* monoclinic WVGe4 [C2/m, monoclinic]: DFT (PBEsol) cell volume per atom 14.6 A^3/atom
* Cd2OSe [I-42d], at 2 GPa: r2SCAN meta-GGA theoretical lowest direct band-gap energy E_dir 0.318 eV